{"compound": "CsCdBi", "space_group": "P4/nmm", "method": "r2SCAN+SOC", "remark": "doubtful: it includes the strain energy of another functional's geometry", "formation energy per atom [eV atom⁻¹]": -0.44}